When Nb on Zr's site in K2Zr(BO3)2 (R-3m) is calculated with r2SCAN with HSE06 band edges, the ΔEb (classical, nonradiative hole capture, q = 0) is 1.57 eV.